PBE+D3(BJ) gives caesium hexafluorobismuthate [No. 148] a ⟨ε∞⟩ of 2.533, a long-wavelength index of refraction (isotropic average) of 1.592 and an optical anisotropy Δn (ne − no) of 0.005. GFN1-xTB (tight binding) gives C1 Si7 [No. 215] a cell volume per atom of 18.9 Å³/atom. LDA+SOC predicts that lithium silver chloride (LiAgCl₂) [No. 123] has a hole effective mass (harmonic mean over directions) of 0.585 m₀. PBE gives CuPt-ordered GaAlAs2 [R3m] a me* of 0.05 m₀. PBEsol predicts that a sheet of GeGa2Te4 has a density of states within about 0.2 eV of the Fermi energy of 0.211 states/eV per atom. PET-MAD-S 1.6 (machine-learned potential) predicts that As1 Pd1 Pt1 Sb1 [No. 156] has a formation energy per atom of -0.36 eV/atom. SevenNet-l3i5 (machine-learned potential) gives O2 Pb1 Te1 Ti1 [No. 99] a bulk modulus of 68 GPa. GLLB-SC gives Fe2 Ge1 S2 Se1 [No. 7] (uniaxially strained by -0.8% along [001]) (remark: doubtful) a hole effective mass (harmonic mean over directions) of 0.545 m₀. PBE gives hafnium titanium oxide (HfTi₃O₈) [No. 13] (P2/c ordering, 50% unlike pairs) (remark: doubtful: it includes the strain energy of another functional's geometry) a ΔE relative to the C222 configuration of 1.443 meV per atom. WC gives C5 Si4 Sn1 [No. 160] a calculated lowest direct bandgap of 1.988 eV. PET-OMat-S (machine-learned potential) predicts that Ge3 Si7 Sn4 [No. 44] (uniaxially strained by +0.5% along [010]) has an energy difference ΔE with respect to the unstrained lattice of 0.194 meV per atom and a longitudinal stress in uniaxial tension (+) or compression (−) of 0.492 GPa. r²SCAN+rVV10 predicts that cadmium indium phosphide (Cd₂InP) [No. 63] has a density of states within about 0.2 eV of the Fermi energy of 0.222 states/eV per atom. PBE predicts that yttrium scandium indium nitride (YSc₅In₂N₈) [No. 160] (uniaxially strained by +1.5% along [11-20]) has a hole effective mass (harmonic mean over directions) of 0.441 m₀, an energy difference ΔE with respect to the unstrained lattice of 2.618 meV per atom and a longitudinal stress in uniaxial tension (+) or compression (−) of 4.491 GPa. SevenNet-0 (machine-learned potential) predicts that Ge1 N8 Si2 Sn3 [No. 6] has a Voigt–Reuss–Hill shear modulus of 48.09 GPa and an aggregate Young's modulus Y (VRH) of 127.5 GPa. PBEsol predicts that KSbO2S [P4mm] has a cell volume per atom of 19.7 Å³/atom. PBE predicts that Fe2Co2PtNi3 [Pmm2] has a formation energy per atom of -0.11 eV/atom. PBE+U gives BaSrCuO3 [C2/m] (C2/m order with 56% unlike pairs) a calculated energy band gap of 0.00 eV. PBEsol gives barium zirconium oxide [No. 65] (in the unit cell of PbZrO₃) a lowest optical-branch frequency at the BZ center (negative for an imaginary mode) of 68.59 1/cm. PBE gives zinc telluride [No. 186] (+1.5% axial strain along [11-20] at fixed cross-section) a hole effective mass (harmonic mean over directions) of 0.202 m₀, an energy difference ΔE with respect to the unstrained lattice of 1.320 meV per atom and a longitudinal stress in uniaxial tension (+) or compression (−) of 0.951 GPa. When unstrained ZnTe (zinc blende, F-43m) is measured, the hole mass is 0.6 m_e (single value). PBEsol predicts that Mg4 Se3 Te1 [No. 156] (uniaxially strained by -0.8% along [1-100]) has a cell volume per atom of 27.8 Å³/atom. SCAN predicts that 2H-aluminum monophosphide has a cell volume per atom of 20.5 Å³/atom. PET-OMAD-S (machine-learned potential) predicts that lithium monoarsenide [No. 123] has an elastic modulus C44 of 11.63 GPa, a polycrystalline Poisson's ratio ν (Hill average) of 0.341, an isotropic aggregate VP of 4.485 km s⁻¹, a polycrystalline transverse sound velocity of 2.203 km s⁻¹ and a Debye temperature derived from elastic moduli of 294.2 K. PET-OMAD-S (machine-learned potential) predicts that Ge1 Pd1 Pt3 Si3 [No. 6] ((010) plane strained biaxially by -1.5%) has an energy difference ΔE with respect to the unstrained lattice of 3.853 meV per atom and an avg. in-plane stress (+ = tension) of -2.715 GPa. HSE06@PBE gives indium gallium aluminum nitride (In₃GaAl₂N₆) [No. 156] ((11-20) plane strained biaxially by +2.4%) a calculated energy band gap of 1.32 eV.